Calculations on an In atom (bonded to 5 O; 3.88 Å from the defect) at an O vacancy (charge +2; the missing O was bonded to 1 In, 1 Ga and 1 Zn; nearest metals In at 2.1 Å, Ga at 2.1 Å, Zn at 2.4 Å, In at 3.2 Å and Ga at 3.3 Å) in amorphous In-Ga-Zn oxide (In:Ga:Zn = 3:1:1) with DFT-r2SCAN (remark: such values missed their lab check, which had only other elements; a learned potential made the glass; the sign means little, as η is near 1) yield a ¹¹⁵In quadrupolar coupling constant C_Q of -201 MHz and an asymmetry parameter of the nuclear quadrupole interaction of 0.93. Calculations on an In atom (bonded to 5 O at 2.09 to 2.17 Å) in a-In-Zn-O (cation ratio In:Zn = 2:1) (defect-free, quenched sample 4) with LAK on r²SCAN geometries (remark: such values missed their lab check, which had only other elements; a learned potential made the glass) yield a ¹¹⁵In quadrupolar coupling constant C_Q of 242 MHz. Calculations on an In atom (bonded to 6 O at 2.05 to 2.43 Å) in a-In-Ga-O (cation ratio In:Ga = 1:1) (defect-free, quenched sample 5) with r²SCAN with semicore states (remark: such values missed their lab check, which had only other elements; a learned potential made the glass) yield a ¹¹⁵In quadrupolar coupling constant C_Q of -297 MHz. Calculations on an In atom (bonded to 6 O; 3.27 Å from the defect) at an O vacancy (charge +2; the missing O was bonded to 4 In; nearest metals In at 2.0 Å, In at 2.5 Å, In at 2.9 Å, In at 3.0 Å and Zn at 3.2 Å) in a-In-Zn-O (cation ratio In:Zn = 5:1) with DFT-r2SCAN (remark: such values missed their lab check, which had only other elements; a learned potential made the glass; includes a lasting rearrangement of the glass) yield a ¹¹⁵In quadrupolar coupling constant C_Q of 177 MHz and an asymmetry parameter of the nuclear quadrupole interaction of 0.55. With DFT-r2SCAN, we obtain for an In atom (bonded to 5 O; 3.13 Å from the defect) at interstitial H (charge -1; as a hydroxyl; nearest metals Zn at 2.4 Å, Zn at 2.5 Å, Zn at 2.5 Å, Zn at 2.5 Å and In at 3.1 Å) in a-In-Zn-O (cation ratio In:Zn = 1:2) (remark: such values missed their lab check, which had only other elements; a learned potential made the glass; it may ionize in a larger cell; metals trap two of the electrons, and in HSE06 such forms are almost never as stable as charge +1; includes a lasting rearrangement of the glass; the sign means little, as η is near 1) a ¹¹⁵In quadrupolar coupling constant C_Q of 189 MHz and an asymmetry parameter of the nuclear quadrupole interaction of 0.95. Calculations on an In atom (bonded to 5 O; to 6 O without the defect; 3.97 Å from the defect) at an O vacancy holding one H (charge +1; as H on metal; the missing O was bonded to 1 In, 1 Ga and 2 Zn; nearest metals In at 2.0 Å, Zn at 2.1 Å, Zn at 2.3 Å, Ga at 2.5 Å and In at 3.6 Å) in amorphous In-Ga-Zn-O (In:Ga:Zn = 3:2:1) with HSE06 on r²SCAN geometries (remark: such values missed their lab check, which had only other elements; a learned potential made the glass; includes a lasting rearrangement of the glass; the sign means little, as η is near 1) yield a ¹¹⁵In quadrupolar coupling constant C_Q of 104 MHz. With r²SCAN with semicore states, we obtain for an In atom (bonded to 6 O at 2.13 to 2.27 Å) in amorphous In-Ga oxide (In:Ga = 3:1) (defect-free, quenched sample 8) (remark: such values missed their lab check, which had only other elements; a learned potential made the glass) a ¹¹⁵In quadrupolar coupling constant C_Q of -172 MHz. With HSE06 on r²SCAN geometries, we obtain for an In atom (bonded to 5 O; to 6 O without the defect; 3.75 Å from the defect) at an O vacancy (charge +2; the missing O was bonded to 3 In; nearest metals In at 2.3 Å, In at 2.3 Å, In at 2.6 Å, In at 3.0 Å and In at 3.5 Å) in amorphous In2O3 (remark: such values missed their lab check, which had only other elements; a learned potential made the glass; includes a lasting rearrangement of the glass) a ¹¹⁵In quadrupolar coupling constant C_Q of 304 MHz.